DFT results

| Crystal | Space group | System | Method | Phonon-limited (1/ρ)(dρ/dT) at T = 300 K [% per K] |
|---|---|---|---|---|
| ScPd5Sb | P4/mmm | - | Ziman's formula (on r²SCAN's electron-phonon coupling, with PBEsol's spin-orbit correction) | 0.352 |
| Zr2PbC | P63/mmc | - | Ziman's formula (on r²SCAN's electron-phonon coupling, with PBEsol's spin-orbit correction) | 0.381 |
| ZrTiIr | I4mm | spin-orbit: if heavy | Ziman's formula (on r²SCAN's electron-phonon coupling, with PBEsol's spin-orbit correction) | 0.369 |
| Ta2NbAu2 | I4/mmm | - | Ziman's formula (on r²SCAN's electron-phonon coupling, with PBEsol's spin-orbit correction) | 0.357 |
| W2Si | I4/mcm | - | Ziman's formula (on r²SCAN's electron-phonon coupling, with PBEsol's spin-orbit correction) | 0.366 |
| PtCuGa4 | P4/mmm | - | Ziman's formula (on r²SCAN's electron-phonon coupling, with PBEsol's spin-orbit correction) | 0.350 |
| ThPdAl3 | I4mm | - | Ziman's formula (on r²SCAN's electron-phonon coupling, with PBEsol's spin-orbit correction) | 0.370 |
| ScHf2N3 | P-3m1 | - | Ziman's formula (on r²SCAN's electron-phonon coupling, with PBEsol's spin-orbit correction) | 0.436 |
| La2SbO | P4/nmm | - | Ziman's formula (on r²SCAN's electron-phonon coupling, with PBEsol's spin-orbit correction) | 0.363 |
| Zr3SnN | Cmcm | - | Ziman's formula (on r²SCAN's electron-phonon coupling, with PBEsol's spin-orbit correction) | 0.376 |